Ir$_5$RhAl$_6$(010) surface (space group No. 65), t$_{film}$ = 19.0 Å; BLYP; work function 4.5 eV
Mg$_2$YPd$_4$Zn (space group No. 166), neutral missing Zn atom, 32-atom host supercell, chemical potentials taken from the elemental phases; DFT (r2SCAN); energy of formation 2.0 eV
Sc$_4$Ir$_3$Ni (space group No. 139), Co substituting for Ir (site 1 of 2), 1 of 12 replaced; DFT (r2SCAN); energy of substitution 1.9 eV
MgZn5S4Se2 (space group P3m1), neutral S vacancy (site 2 of 4), 36-atom cell, from the pure elements; DFT (r2SCAN); energy of formation 4.2 eV
FrPbCO$_3$F(11$\bar{2}$0) surface (space group No. 187), t$_{film}$ = 8.1 Å; DFT (PBEsol) (remark: doubtful: the cell isn't fully relaxed); electron affinity χ 2.2 eV
MgSc$_2$N(10$\bar{1}$0) surface (space group No. 194), t$_{film}$ = 13.9 Å; PET-OMAD-S (machine-learned potential); surface energy γ 1.3 J/m²
Hf$_2$VSnS$_8$ (space group No. 10), isolated sheet, 1 monolayer; HISS; total magnetic moment per atom 0.1 Bohr magnetons per atom
TiIrRh (space group P2/c); MACE-MPA-0 (machine-learned potential); volume per atom 15 Å3/atom
HfMoN2 (space group Pnma); DFT (r2SCAN); volume per atom 11 Å3/atom
Ba2CoB2O6 (space group C2/m), (010) surface, 7.9 Å film; hybrid DFT (HSE06) (remark: not the ground state); electron affinity χ 1.5 eV
KC$_2$N$_2$Br (space group No. 12); DFT (r2SCAN); bulk modulus 13 GPa
Pb$_2$Sn$_4$S$_3$Se$_3$(10$\bar{1}$0) surface (space group No. 164), t$_{film}$ = 7.2 Å; MACE-MPA-0 (machine-learned potential); surface energy γ 0.2 J/m²
Pb3ZnSTe3 (space group Amm2), (010) surface, 11.8 Å film; DFT (PBEsol); electron affinity χ 3.7 eV
Ta3VS10 (space group Pm); r2SCAN+D3(BJ); enthalpy of formation -0.8 eV/atom
MnGa2 (space group P4/mmm), Mo substituting for Mn, 8.33% Mo; DFT (PBEsol); D(E) averaged from about 0.4 eV below to about 0.4 eV above E$_F$ 0.525 states/eV per atom; near-E$_F$ spin polarization 2.82 %; net spin magnetization integrated over the cell 12.96 Bohr magnetons; maximum spin magnetic moment on a single atom 1.783 Bohr magnetons
FeNi$_3$P$_2$ (space group No. 15); DFT (PBEsol) (remark: doubtful: it relaxed to a cell whose proportions differ from the given one's by over 8%); frequency of the lowest Γ-point optical mode (negative values denote imaginary frequencies) 18.35 1/cm
Fe$_3$Ni$_2$(001) surface (space group No. 53), t$_{film}$ = 11.3 Å; DFT (LDA); total magnetic moment per atom 1.9 Bohr magnetons per atom
ScRuNiSi$_2$ (space group No. 119), neutral Si on the Ni site, 25-atom host supercell; DFT (r2SCAN); average outward displacement of the defect's nearest neighbors 0.143 Å; max. displacement of host atoms 0.148 Å
PdAgZn2 (space group Fm-3m), (110) surface, 10.8 Å film; hybrid DFT (HSE06); work function 4.5 eV
Ta2Pt9In (space group P4/mmm), Mo substituting for Ta, 1 in 4; DFT (r2SCAN); D(E) averaged from about 0.4 eV below to about 0.4 eV above E$_F$ 0.450 states/eV per atom; near-E$_F$ spin polarization 26.67 %; net spin magnetization integrated over the cell 2.66 Bohr magnetons; maximum spin magnetic moment on a single atom 1.809 Bohr magnetons
Pt5GeP (space group P4/mmm); DFT (r2SCAN); volume per atom 15 Å3/atom
RbNaSe(100) surface (space group No. 129), t$_{film}$ = 9.6 Å; HSEsol (remark: doubtful: it includes the strain energy of another functional's geometry); surface energy γ 0.3 J/m²
TaRuRhGa(100) surface (space group No. 119), t$_{film}$ = 4.1 Å; DFT (PBEsol); surface energy γ 2.5 J/m²
Ca$_2$AuO$_2$Br(11$\bar{2}$0) surface (space group No. 166), t$_{film}$ = 5.7 Å; HISS+SOC; computed minimum direct band gap 3.602 eV
Sr2P (space group R-3m), (11-20) surface, 11.1 Å film; hybrid DFT (HSE06) (remark: doubtful: it includes the strain energy of another functional's geometry); surface energy γ 0.6 J/m²
SrMnAsO$_6$ (space group No. 149), neutral missing O atom, 27-atom host supercell; DFT (PBEsol); D(E) averaged from about 0.4 eV below to about 0.4 eV above E$_F$ 0.138 states/eV per atom; near-E$_F$ spin polarization 91.50 %; net spin magnetization integrated over the cell 8 Bohr magnetons; maximum spin magnetic moment on a single atom 2.438 Bohr magnetons
WB, (100) slab, thickness ≈ 10 Å, V substituted for the outermost W; DFT (PBEsol); average distance from each atom to its closest neighbor 2.037 Å; thickness t measured between outermost atomic centres 7.787 Å; nearest-neighbor distance between a substituted site and the rest of the film 2.156 Å
La3CdAlS7 (space group P63), neutral S interstitial, 24-atom cell; hybrid DFT (HSE06); computed width of the largest electronic gap close to E$_F$ 2.576 eV; computed highest occupied to lowest unoccupied eigenvalue gap 2.576 eV
Ga4AlBN4Sb2 (space group Cm); MACE-MPA-0 (machine-learned potential); volume per atom 15 Å3/atom
Mn$_2$Rh$_3$Ge(010) surface (space group No. 65), t$_{film}$ = 6.4 Å; DFT (PBEsol); D(E) averaged from about 0.2 eV below to about 0.2 eV above E$_F$ 0.832 states/eV per atom; near-E$_F$ spin polarization 26.61 %; maximum spin magnetic moment on a single atom 3.889 Bohr magnetons
Pb$_3$Hf$_2$TiO$_9$ (space group No. 156); TM; computed width of the largest electronic gap close to E$_F$ 2.838 eV; computed highest occupied to lowest unoccupied eigenvalue gap 2.838 eV
Co$_3$Pt$_4$Ni$_2$ (space group No. 12); EAM (force field) (remark: without LO-TO splitting); maximum zone-center phonon frequency (no LO-TO splitting) 249 1/cm